r2SCAN meta-GGA predicts that Co1 Dy1 Ga5 in #123 has a bare conduction-electron plasma energy E_p of 4.81 eV, a minimum Drude plasma frequency over polarization directions of 3.64 eV, a lowest volume plasmon energy E_p of 14.95 eV, a solar absorptance at zero transmittance of 42 %, a light transmittance τ_v of a 10 nm layer of 16 % and a width of the energy range where the principal components of Re ε differ in sign of 0.00 eV.
r2SCAN meta-GGA gives Ca1 La1 Pd1 Rh1 in #38 a bare conduction-electron plasma energy E_p of 1.96 eV, a minimum Drude plasma frequency over polarization directions of 1.53 eV, a lowest volume plasmon energy E_p of 10.25 eV, a solar absorptance at zero transmittance of 44 %, a light transmittance τ_v of a 10 nm layer of 24 % and a width of the energy range where the principal components of Re ε differ in sign of 0.00 eV.
r2SCAN meta-GGA gives Ag1 S8 Ti4 in #166 a bare conduction-electron plasma energy E_p of 2.01 eV, a minimum Drude plasma frequency over polarization directions of 0.48 eV, a lowest volume plasmon energy E_p of 0.62 eV, a width of the transparency window above the plasmon of 0.06 eV, a solar absorptance at zero transmittance of 67 % and a light transmittance τ_v of a 10 nm layer of 48 %.
r2SCAN meta-GGA gives Ru4 Sn3 Zr1 in #139 a bare conduction-electron plasma energy E_p of 2.44 eV, a minimum Drude plasma frequency over polarization directions of 1.90 eV, a lowest volume plasmon energy E_p of 18.99 eV, a solar absorptance at zero transmittance of 52 %, a light transmittance τ_v of a 10 nm layer of 22 % and a width of the energy range where the principal components of Re ε differ in sign of 0.00 eV.
r2SCAN meta-GGA predicts that Pt4 Sc5 Sn1 in #123 has a bare conduction-electron plasma energy E_p of 5.08 eV, a minimum Drude plasma frequency over polarization directions of 2.54 eV, a lowest volume plasmon energy E_p of 12.32 eV, a plasmonic quality factor −ε_1/ε_2 at 633 nm of 0.59, a solar absorptance at zero transmittance of 39 % and a light transmittance τ_v of a 10 nm layer of 42 %.
r2SCAN meta-GGA predicts that Ge2 La1 Pd1 Zn1 in #119 has a bare conduction-electron plasma energy E_p of 4.15 eV, a minimum Drude plasma frequency over polarization directions of 3.72 eV, a lowest volume plasmon energy E_p of 14.76 eV, a threshold photon energy ħω_ib for interband absorption of 0.43 eV, a solar absorptance at zero transmittance of 46 % and a light transmittance τ_v of a 10 nm layer of 26 %.
r2SCAN meta-GGA gives Co1 Ta2 Ti2 in #139 a bare conduction-electron plasma energy E_p of 4.91 eV, a minimum Drude plasma frequency over polarization directions of 2.08 eV, a lowest volume plasmon energy E_p of 19.75 eV, a plasmonic quality factor −ε_1/ε_2 at 633 nm of 0.18, a solar absorptance at zero transmittance of 37 % and a light transmittance τ_v of a 10 nm layer of 23 %.
r2SCAN meta-GGA gives FeNi in Fd-3m a bare conduction-electron plasma energy E_p of 6.75 eV, a lowest volume plasmon energy E_p of 6.79 eV, a plasmonic quality factor −ε_1/ε_2 at 633 nm of 0.17, a solar absorptance at zero transmittance of 32 %, a light transmittance τ_v of a 10 nm layer of 19 % and a ⟨ε_2^inter⟩ (800–2500 nm) of 25.
r2SCAN+rVV10 gives C2 La4 S1 in #166 a bare conduction-electron plasma energy E_p of 2.71 eV, a minimum Drude plasma frequency over polarization directions of 1.43 eV, a lowest volume plasmon energy E_p of 11.23 eV, a solar absorptance at zero transmittance of 60 %, a light transmittance τ_v of a 10 nm layer of 34 % and a width of the energy range where the principal components of Re ε differ in sign of 0.00 eV.
r2SCAN meta-GGA gives Nb2AlC MAX phase in P63/mmc a bare conduction-electron plasma energy E_p of 4.72 eV, a minimum Drude plasma frequency over polarization directions of 2.41 eV, a lowest volume plasmon energy E_p of 19.11 eV, a solar absorptance at zero transmittance of 48 %, a light transmittance τ_v of a 10 nm layer of 31 % and a width of the energy range where the principal components of Re ε differ in sign of 0.00 eV.
r2SCAN meta-GGA gives Pd1 Sr2 Zn2 in #38 a bare conduction-electron plasma energy E_p of 4.41 eV, a minimum Drude plasma frequency over polarization directions of 4.15 eV, a lowest volume plasmon energy E_p of 7.75 eV, a plasmonic quality factor −ε_1/ε_2 at 633 nm of 1.0, a solar absorptance at zero transmittance of 34 % and a light transmittance τ_v of a 10 nm layer of 45 %.
r2SCAN meta-GGA gives Ga2 La5 Rh1 in #55 a bare conduction-electron plasma energy E_p of 1.95 eV, a minimum Drude plasma frequency over polarization directions of 1.86 eV, a lowest volume plasmon energy E_p of 11.79 eV, a plasmonic quality factor −ε_1/ε_2 at 633 nm of 0.15, a solar absorptance at zero transmittance of 41 % and a light transmittance τ_v of a 10 nm layer of 25 %.